First-principles data

We ran r2SCAN+rVV10 on Rb3Zr2P5S18 (space group Cc, #9) and found that its electron density of states mass is 5.4 m_e, its effective density of conduction states at 300 K is 3.2e+20 per cm³, its distance to the next conduction band is 0.00 eV, its hole mass is 7.1 m_e, its hole density of states mass is 6.3 m_e and its effective density of valence states at 300 K is 3.9e+20 per cm³.
When K2MgCdSb2 (space group P-4m2, #115) is calculated with r2SCAN+rVV10, the electron density of states mass is 0.20 m_e, the effective density of conduction states at 300 K is 2.3e+18 per cm³, the distance to the next conduction band is 0.76 eV, the hole mass is 0.47 m_e, the hole density of states mass is 3.4 m_e and the effective density of valence states at 300 K is 1.6e+20 per cm³.
We ran r2SCAN+rVV10 on KYZnTe3 (space group Cmcm, #63) and found that its electron density of states mass is 0.78 m_e, its effective density of conduction states at 300 K is 1.7e+19 per cm³, its distance to the next conduction band is 0.19 eV, its hole mass is 0.46 m_e, its hole density of states mass is 0.75 m_e and its effective density of valence states at 300 K is 1.6e+19 per cm³.
When C26H24CdF2N8O10 (space group P-1, #2) is calculated with r2SCAN+rVV10, the electron density of states mass is 11 m_e, the effective density of conduction states at 300 K is 8.7e+20 per cm³, the distance to the next conduction band is 0.06 eV, the hole mass is 6.2 m_e, the hole density of states mass is 7.7 m_e and the effective density of valence states at 300 K is 5.4e+20 per cm³.